[HSE06 hybrid DFT] SrMgZnTeO6 [P-3, No. 147]: theoretical energy gap = 4.5 eV
[r2SCAN+rVV10] CsPrGaPS2 [Cmcm], (010) surface: γ_surf = 0.3 J m-2
[r2SCAN meta-GGA] Ta2IrC [R-3m, No. 166]: net magnetization = 0.0 μ_B/atom
[r2SCAN meta-GGA] Sr3CaAl2Ir2SbAsO6 [Pc, No. 7], treated as non-magnetic: cell volume per atom = 16 Å³ per atom
[r2SCAN meta-GGA] Be2SeS [P-4m2, No. 115]: K0 = 88 GPa
[r2SCANh] Ge2Si [P42/ncm, No. 138]: theoretical energy gap = 1.3 eV
[r2SCAN+rVV10] Ge13Te10S3 [R3, No. 146]: net magnetization = 0.0 μ_B/atom
[at 0 K, r2SCAN] RbTaVO5F [Cc, No. 9]: maximum rij^S = 61.47 pm/V, maximum clamped n³r/ε (ε along the applied field) = 14.20 pm/V, constant-strain EO figure of merit n³r in the most favorable direction = 507.1 pm/V
[r2SCAN meta-GGA] Sr9Pb3Cu6Sn6Sb2Se32 [R3, No. 146]: formation energy per atom = -1.0 eV per atom
[r2SCAN+rVV10] Hf2Te3 [R-3], (2-1-13) surface: γ_surf = 0.8 J m-2
[r2SCAN, Reuss's bound at 300 K] Pt2TiO6 [P-31m]: BR (300 K, r2SCAN) = 215.8 GPa
[r2SCAN meta-GGA] Sr8Au3Si12 [Cmm2]: cell volume per atom = 24 Å³ per atom
[r2SCAN+rVV10] Pb4AsP3 [R-3]: K0 = 18 GPa
[r2SCAN meta-GGA] LiAuSb [F-43m, No. 216]: formation energy per atom = -0.5 eV per atom
[r2SCAN with the gap of HSE06, with independent particles] Nd2WO6 [P212121, No. 19], gap: HSE06, wavelength: 193, period: 100, width: 30, height: 150: optical constant n of the film at a wavelength of 193 nm = 2.33, film extinction coefficient at 193 nm = 1.24
[DFT (PBEsol)] Hf5Ir3B(11-22) surface [P63/mcm, No. 193]: electron work function = 4.0 eV